crystal  system  functional  remark  H binding energy (positive if bound) relative to interstitial H 8.6 Å into Si0.5Ge0.5, Fermi level at the Si0.5Ge0.5 VBM [eV]  Eb (positive = bound) vs. H_i at 8.6 Å depth in Si0.5Ge0.5, EF = (EV + EC)/2 of Si0.5Ge0.5 [eV]  binding energy (positive if bound) relative to interstitial H 8.6 Å into the Si0.5Ge0.5, Fermi level at the CBM of Si0.5Ge0.5 [eV]
Si_2Ge≡Ge• dangling bond with added H, near the SiO2/relaxed Si0.5Ge0.5(001) interface  depth in Si0.5Ge0.5 = 0.6 Å, relative to interface 2  HSE  one site in one model; a lower structure may be missing; this method missed its lab check  2.02  2.29  1.38